DFT results

r²SCAN predicts that Tl2ZrCl4IBr (Cm) ((001) in-plane biaxial strain of +4.5%) has a strain energy Es of 8.616 meV atom⁻¹ and an average in-plane stress (tensile positive) of 0.834 GPa.